First-principles data

Formula	Space group	Case	Functional	Remark	Calculated energy gap [eV]
HfCaN2	Pmmn	-	DD-r2SCANH	-	3.17
Cs3RbOI2	Immm	-	HSE06 hybrid DFT	-	1.98
stannite BeCu2SnSe4	I-42m	on the lattice of BeCu2GeSe4	MS0	doubtful: the gap is so narrow that the bands may be crossed or inverted	0.02
Cs2HgF6	Fm-3m	-	MS0	-	0.00
MgNb2	I4/mmm	-	OFR2	-	0.00
NbHf2Se3Te3	P3m1	+2% (0001) biaxial strain, out-of-plane dimension fixed	HSE06 hybrid DFT	-	0.00
In2B3N4As	Imm2	ε_biax = +3% in the (001) plane	N12	-	0.00
MgSnPbTe3	Imm2	ε_biax = +2% in the (100) plane	SCAN0	-	1.03